Simulation summary

| Formula | System | Method | Remark | Result |
|---|---|---|---|---|
| rearranged configuration of the OH-covered amorphous SiO2 surface after exchange of 4.1 OH groups per nm² for F | reaction OH(surface) + 1/2 F2(g) → F(surface) + 1/2 O2(g) + 1/2 H2(g), 1.45 nm² surface cell | rev-vdW-DF2//r2SCAN+rVV10 | not checked against measurements; a rebuilt layer, which a real surface needn't reach; one patch of a glass that a learned potential made | average ΔE of reaction over the coverage range from zero to the present coverage -0.58 eV |
| loss of one H atom from adsorbed COH to the surface, forming CO* and H*, on Si-terminated TaSi2(10-12) | - | r2SCAN+rVV10//rev-vdW-DF2 | the same calculation in rev-vdW-DF2 missed its lab check | activation energy from the adsorbed reactant 0.50 eV |
| Zn_Mo defect 5.2 Å below the Mo(111) surface | - | BEEF-vdW on rescaled rev-vdW-DF2 geometries | the same calculation in rev-vdW-DF2 missed its lab check on pure metals | energy to replace one molybdenum atom with zinc using the elemental solids as reservoirs 0.94 eV |
| gaseous Sr(OAc)2 | - | PBE0-D3(BJ) | - | molecular dipole moment 0.06 D; ε_HOMO -7.78 eV; calculated HOMO-LUMO energy gap 6.91 eV; zero-point vibrational energy 265.7 kJ mol⁻¹; standard entropy S° at 298 K 460 J/(mol K); ω of the strongest IR band (harmonic) 1587 1/cm |